When a pair made of a tungsten substitutional on hafnium and an aluminum substitutional on zirconium in ordered Hf₀.₅Zr₀.₅O₂ (Pc, #7) (ordered alloy, ground-state structure in each charge state) is calculated with HSE (remark: the supercell may bias an open shell's anisotropy; its two charges lie on unlike sites or axes; it may have changed its form; a charge isn't stable at this strain; not checked against measurements), the CTL (+1/0) referenced to the valence band edge, +2% in-plane biaxial strain on (001) is 3.673 eV.